Calculated properties

Q: What does DFT (PBE) give for the (100) surface of beta-tin-type indium monoantimonide [I-4m2, No. 119] (d_slab = 11.9 Å)?
A: The computed band gap is 0.00 eV.
In experiments on bulk InSb (sphalerite, F-43m), the band gap is 0.17 eV (300 K, direct).

Q: What does rev-vdW-DF2 give for a freestanding sheet of rhombohedral GeBi₂Te₄ [R3m, No. 160] (1 ML)?
A: The computed band gap is 0.39 eV.
In experiments on bulk GeBi2Te4 (R-3m), the band gap is 0.18 eV.

Q: What does DFT (r2SCAN) give for cubic PtS₂ (platinum disulphide) [Pa-3, No. 205]?
A: The computed band gap is 0.00 eV.
When PtS2 (P-3m1) is measured, the band gap is 0.95 eV (layer-type structure).

Task: estimate the rev-vdW-DF2 result for the (010) surface of Sn2Ge4Se3Te3 [Cm] (18.8 Å film).
Answer: computed band gap 0.34 eV